Calculated properties

HSE03 run on AlPdCuZr in F-43m finished: density of states within about 0.2 eV of the Fermi energy = 0.302 states/eV per atom, mean carrier speed at the Fermi energy = 5.290 10⁵ m/s
HISS run on strontium hexafluorotitanate in R-3m finished: calculated VBM–CBM gap = 7.6 eV
r2SCAN run on Cd3BeSeTe3 in R3m finished: me* = 0.14 m_e
PBEsol run on PbCa3S4 in P4/mmm, at 6 GPa finished: minimum optical phonon frequency ω_min at the Γ point (imaginary modes negative) = 48.90 cm-1